DFT-HSE06 predicts that LaTl3O6 (#206) has a calculated direct gap E_g^dir of 1.34 eV.
r2SCAN+rVV10, calibrated predicts that Sn2AgNi (#164) (element: Sn) has an IS (119Sn) of 1.96 mm/s.
DFT-r2SCAN predicts that Gd7Ni8SbO16 (P-1) has a formation energy from the elements of -2.2 eV/atom.
r2SCAN+rVV10 gives TiSc2O5 (#36) a bulk modulus of 176 GPa.
DFT-r2SCAN predicts that the (131) surface of TiCo5 (Cmmm) has a H2O adsorption energy (r2SCAN) of -0.89 eV.
HSE06+D3 predicts that HoSc15In16S48 (P1) has a formation energy from the elements of -1.4 eV/atom.
DFT-r2SCAN gives ZrZnCs2Se4 (011) (#70) a γ_surf of 0.1 J/m^2.
r2SCAN+rVV10 predicts that Bi7Pd2Ba3 (#65) has a V/N of 32 Å³ per atom.
DD-RSH-CAM with spin-orbit coupling gives TaZn2N3 (#36) a calculated DD-RSH-CAM minimum direct gap minus fundamental gap of 0.04 eV.
RPBE gives the (130) surface of Hf2ZrAs (Cmcm) a ΔE_N (RPBE) of -3.31 eV.
RPBE gives Ba4Ag3In (Pm) (remark: relaxed again to a volume 8% larger than its try's) a ΔE_N (RPBE) of -0.11 eV.
DFT-r2SCAN gives Ti8Pb7SiO24 (#8) a formation energy from the elements of -2.5 eV/atom.